First-principles data

r2SCAN+rVV10 run on tetragonal Sr2Sc2Sn2O (I4/mmm) finished: density = 4.93 g/cm³, energy above competing phases = -43 meV/atom, cohesive energy = 4.73 eV/atom, states at Fermi level = 0.05 per eV per atom
DD-RSH-CAM, as a correction to r2SCAN+rVV10 run on chalcopyrite CuGaS2 (I-42d), (110) surface finished: ionisation energy by DD-RSH-CAM = 6.49 eV, electron affinity by DD-RSH-CAM = 3.52 eV
HSE06 with spin-orbit coupling where it matters, over all directions run on rhombohedral strontium uranate finished: electron effective mass = 6.97 electron masses
HSE06 hybrid DFT run on monoclinic LiAg3Ir4(SO4)8 (C2/m) finished: magnetic moment = 0.00 μB per atom